Calculated properties

- SnCdCu2Te4 (I-42m, No. 121), Zr dopant on a Cd site, 1 in 4: HSE06 theoretical gap between filled and empty levels 0.000 eV